Simulation summary

## ordered Cd$_{0.8}$Mg$_{0.2}$S$_{0.6}$Te$_{0.4}$ (R3m)
PBEsol results
remark: without LO-TO splitting
highest optical phonon frequency at Γ: 348 cm-1

## PbHgSeTe (P-6m2), on the lattice of SnHgSeTe
rVV10 results
remark: without LO-TO splitting
highest optical phonon frequency at Γ: 152 cm-1